DFT results

With HSE06, we obtain for B on Si's site next to N on Si's site in diamond cubic Si (Fd-3m) (net spin 0 μB at charge 0 and 1 μB at charge -1) a mass-weighted atomic displacement between the relaxed 0 and -1 charge states of 0.74 amu^½ Å and a peak atomic displacement for the 0/-1 charge-state pair of 0.07 Å.
With HISS, we obtain for Al on Hf's site next to a vacancy of O in monoclinic HfO2 (P21/c) (on the O site with 3 Hf neighbours at a mean 2.08 Å, net spin 1 μB at charge 0 and 0 μB at charge -1, in a metastable form at charge -1) a mass-weighted atomic displacement between the relaxed 0 and -1 charge states of 3.12 amu^½ Å and a peak atomic displacement for the 0/-1 charge-state pair of 0.17 Å.
Calculations on Ta in an interstitial position in beta-silicon nitride (P63/m, No. 176) (total spin moment of 2 μB in the +1 charge state and 1 μB in the 0 charge state) with HISS yield a mass-weighted atomic displacement between the relaxed +1 and 0 charge states of 1.02 amu^½ Å and a peak atomic displacement for the +1/0 charge-state pair of 0.07 Å.
Calculations on Ge substituting for Si next to a C vacancy in 4H-silicon carbide (h site of Si, k site of C, net magnetization 0 μB in the 0 charge state and 1 μB in the -1 charge state, -1 charge state in a metastable structure) with HSE06 yield a mass-weighted atomic displacement between the relaxed 0 and -1 charge states of 1.87 amu^½ Å and a peak atomic displacement for the 0/-1 charge-state pair of 0.13 Å.
Calculations on C substituting for O in ordered Hf0.5Zr0.5O2 (Pc, No. 7) (2Hf+2Zr-coordinated O site (mean 2.19 Å), net spin polarization 1 μB in the -1 charge state and 0 μB in the -2 charge state) with r2SCAN (remark: one charge is never the lowest (negative U)) yield a mass-weighted atomic displacement between the relaxed -1 and -2 charge states of 2.57 amu^½ Å and a peak atomic displacement for the -1/-2 charge-state pair of 0.10 Å.
With r2SCAN, we obtain for Re substituting for Al in alpha-aluminum oxide (R-3c, No. 167) (total spin moment of 3 μB in the +1 charge state and 2 μB in the 0 charge state) a mass-weighted atomic displacement between the relaxed +1 and 0 charge states of 0.98 amu^½ Å and a peak atomic displacement for the +1/0 charge-state pair of 0.08 Å.
With r2SCAN, we obtain for S substituting for O next to Zr substituting for Si in α-quartz silicon dioxide (μ_tot(q = +2) = 0 μB, μ_tot(q = +1) = 1 μB, q = +2 in a metastable atomic configuration) (remark: it has rearranged away from the named sites) a mass-weighted atomic displacement between the relaxed +2 and +1 charge states of 7.15 amu^½ Å and a peak atomic displacement for the +2/+1 charge-state pair of 0.67 Å.
Calculations on a vacancy of Ti in anatase TiO2 (I41/amd) (net spin 2 μB at charge 0 and 1 μB at charge -1, in a metastable form at charge -1) with HISS (remark: one charge is never the lowest (negative U)) yield a mass-weighted atomic displacement between the relaxed 0 and -1 charge states of 3.50 amu^½ Å and a peak atomic displacement for the 0/-1 charge-state pair of 0.56 Å.